DFT results

ZrV3C4(11-20) surface [No. 166], t_film = 7.5 Å
functional: DFT (LDA)
electron work function: 3.78 eV

YFe4Si2(100) surface [No. 136], t_film = 10.5 Å
functional: DFT-HSE06
remark: doubtful
electron work function: 4.52 eV